When a surface Ga atom (bonded to 3 O, and to O of the adsorbate; 0.2 Å below the adsorbate-free surface's top heavy atom) beside reacted acetylacetone (enol) (split into C5H7O2 (on Ga) and H (on O)) on bare (010) β-Ga2O3 (coverage 0.73 per nm²) is calculated with r²SCAN on r²SCAN+rVV10 geometries (remark: the surface is metastable, as it has a lower form; other products may be lower), the ground-state Bader charge of Ga is 1.89 e and the final-state Bader charge of Ga, including the core-hole charge is 2.29 e. We ran r²SCAN on the point defect Nb_{Ga} in IGZO (InGaZnO4) (space group P2/m) (Ga and Zn ordered in rows, charge +2, atom: Ga with 4 O at 1.85 to 1.90 Å, 3.3 Å from the defect) and found that its ground-state Bader charge of Ga is 1.90 e and its Ga Bader charge variation ΔQ with respect to the perfect lattice is -0.03 e. When the V_{N}-Sn_{Ga} complex in gallium nitride (GaN) (charge 0) is calculated with r²SCAN (remark: the vacancy's electrons may be shared out unevenly), the Bader charge on a single Ga atom at 2.2 Å from the defect centre is 1.30 e, the average Bader charge of 2 Ga atoms 2.4 Å from the defect center is 1.08 e, the Bader charge on a single N atom at 2.5 Å from the defect centre is -1.59 e, the Bader charge on a single N atom at 2.6 Å from the defect centre is -1.61 e, the Bader charge on a single N atom at 2.7 Å from the defect centre is -1.61 e and the Bader charge on a single N atom at 3.0 Å from the defect centre is -1.60 e. When a Ga atom (bonded to C, and to O of the surface) of intact adsorbed GaMe on α-Al2O3 (0001) (hydroxylated, bridging OH: 15.3 nm⁻²) (coverage 0.73 per nm²) is calculated with r²SCAN on r²SCAN+rVV10 geometries, the ground-state Bader charge of Ga is 0.55 e, the final-state Bader charge of Ga, including the core-hole charge is 1.10 e and the extra electrons in the adsorbate's Bader volumes with the core hole relative to the ground state (overestimate of charge transfer) is 0.25. We ran r²SCAN on the V_{As}-N_{As} complex in gallium arsenide (GaAs) (charge +1, atom: Ga with 1 N at 1.97 Å and 2 As at 2.45 Å, 2.0 Å from the defect) and found that its ground-state Bader charge of Ga is 0.86 e and its Ga Bader charge variation ΔQ with respect to the perfect lattice is 0.19 e. We ran r²SCAN on an excess Ga atom dissolved in methylated organosilicate (SiCOH), one –CH3 per Si (charge 0, mean over cells' lowest sites) (remark: the glass is a bond-switching model) and found that its atoms-in-molecules (AIM) charge on Ga is 0.13 e and its N↑ − N↓ is 1 μB. We ran r²SCAN on O on P's site in zinc-blende GaP (space group F-43m) (charge +1, atom: Ga with 3 P at 2.30 Å, 3.1 Å from the defect) and found that its ground-state Bader charge of Ga is 0.78 e and its Ga Bader charge variation ΔQ with respect to the perfect lattice is -0.02 e. We ran r²SCAN on interstitial H in CuAu-I ordered InGaAs2 (space group P-4m2) (In and Ga in alternate (001) planes (the real alloy is mostly random), charge +1, atom: Ga with 3 As at 2.41 to 2.43 Å, 2.0 Å from the defect) and found that its ground-state Bader charge of Ga is 0.66 e and its Ga Bader charge variation ΔQ with respect to the perfect lattice is -0.02 e. When substitutional Ga on the Ge site at the (111) extrinsic stacking fault in germanium (Ge) (space group Fd-3m) (charge 0, with its carrier, as in a heavily doped crystal) is calculated with r²SCAN (VASP), the Bader charge on Ga at the site closest to the fault plane is 0.3 e, the closest gallium–germanium contact at the position nearest the plane of the fault is 2.422 angstrom, the off-site shift Δr(Ga) at the site closest to the fault is 0.00 angstrom, the QTAIM charge of Ga at a site remote from the fault is 0.3 e, the distance from Ga to its nearest Ge neighbor in the bulk-like region far from the fault is 2.430 angstrom and the distance of the Ga atom from its ideal site in the bulk-like region far from the fault is 0.00 angstrom.